Q: What does r2SCAN+rVV10 give for ZnBeTe2 (P-4m2) (at 600 K)?
A: The cubic forces at classical thermal displacements percent of harmonic is 26, the four phonon percent of heat carrying phonons scattering is 21 and the tunnelling percent of conductivity is 1.